Calculated properties

We ran HSE06 on r2SCAN geometries on an O atom (bonded to 1 In, 1 Ga and 2 Zn; 3.78 Å from the defect) at two interstitial H from a split H2 (charge 0; as one H on metal and a hydroxyl; the metals nearest to either H are Zn at 1.7 Å, Zn at 1.8 Å, Zn at 2.2 Å, In at 2.6 Å and In at 2.8 Å) in non-crystalline In–Ga–Zn oxide with [In]:[Ga]:[Zn] = 2:1:3 (remark: such values missed their lab check; a learned potential made the glass) and found that its ¹⁷O C_Q is -3.27 MHz.